Crystal, Symmetry, System, Method, Remark, Result
GaAl3P2As2, P-4m2, "Ge substituting for Al (next to 4 As), 1 in 12", LDA, -, calculated largest energy gap near the Fermi level 0.824 eV; calculated electronic gap between occupied and empty levels 0.000 eV
Al₄CN₂O, I-42m, "P dopant on a C site (P_{C}), sublattice concentration 1/5", LDA, doubtful, calculated largest energy gap near the Fermi level 1.593 eV